DFT results

compound & space group & system & functional & remark & isotropic ⁶⁹Ga hyperfine coupling a [MHz] & axial ⁶⁹Ga hyperfine coupling b (A∥ = a + 2b) [MHz] \\
\hline
wurtzite GaN & - & Mn substituting for Ga next to F substituting for N (Mn(Ga)–F(N)), charge +1, spin 5/2, about Cs symmetry, nucleus: Ga with 4 N at 1.90 to 1.97 Å, 3.2 Å from the atom with the most spin, mean of 2 alike & PBEsol on HSE06 geometries & the isotropic part lacks core polarization & 15.1 & 0.82 \\
β-Ga2O3 & C2/m & Fe on Ga's site, charge -1, spin 2, on the Ga site with 6 O at a mean 2.00 Å, about Cs symmetry, nucleus: Ga with 6 O at 1.89 to 2.11 Å, 3.04 Å from the atom with the most spin, mean of 2 alike & r2SCAN on HSE06 geometries & rough, as it's sensitive to the k-mesh; the isotropic part lacks core polarization; in a test radical the isotropic part was over 25% off the all-electron value & -25.6 & 0.59 \\
zinc-blende GaAs & F-43m, no. 216 & Ga-on-As antisite next to an As-on-Ga antisite (Ga(As)–As(Ga)), charge -1, spin 1/2, about C3v symmetry, nucleus: Ga with 4 As at 2.45 to 2.46 Å, 9.32 Å from the atom with the most spin & r2SCAN on HSE06 geometries & this charge is never the stable one; rough, as it's sensitive to the k-mesh; the isotropic part lacks core polarization; in a test radical the isotropic part was over 25% off the all-electron value & 16.1 & 0.18 \\